DFT results

[LDA] CoSiP2 [C2]: density of states within about 0.4 eV of the Fermi level = 0.507 states/eV per atom
[r2SCAN+D3(BJ)] Pt5Se6Te4 [P3m1], +2.25% uniaxial strain along [11-20]: density of states within about 0.4 eV of the Fermi level = 0.308 states/eV per atom, energy relative to the unstrained cell = 4.260 meV/atom, uniaxial stress, positive in tension = 2.795 GPa
[r2SCAN-L] Mg₃LaAl₈ [No. 156]: density of states within about 0.4 eV of the Fermi level = 0.418 states/eV per atom
[HSE06] Ti₂NbMoN₂ [No. 99]: density of states within about 0.4 eV of the Fermi level = 0.360 states/eV per atom, highest zone-centre vibration of the computed cell = 695.3 cm⁻¹
[LDA] Si₃Sb₄ [No. 176] (remark: doubtful): density of states within about 0.4 eV of the Fermi level = 0.337 states/eV per atom
[PBEsol] HfV₂N₃ [No. 187]: density of states within about 0.4 eV of the Fermi level = 0.411 states/eV per atom
[WC] Au₅Sn [No. 155]: density of states within about 0.4 eV of the Fermi level = 0.285 states/eV per atom
[TM] HfPtHg [No. 11]: density of states within about 0.4 eV of the Fermi level = 0.435 states/eV per atom
[PBEsol] InPb [No. 70]: density of states within about 0.4 eV of the Fermi level = 0.488 states/eV per atom
[PBEsol] Sc₂InP [No. 12]: density of states within about 0.4 eV of the Fermi level = 0.541 states/eV per atom, highest zone-centre vibration of the computed cell = 363.2 cm⁻¹
[PBEsol] W₈Al₃B [No. 89]: density of states within about 0.4 eV of the Fermi level = 0.651 states/eV per atom
[PBEsol] Y4As3S [Cmmm]: density of states within about 0.4 eV of the Fermi level = 0.218 states/eV per atom, shear modulus (Hill average) = 58.25 GPa, Young's modulus (Hill average) = 142.9 GPa, highest zone-centre vibration of the computed cell = 245.3 cm⁻¹, Poisson's ratio (Hill average) = 0.226, longitudinal speed of sound in a polycrystal = 5.451 km/s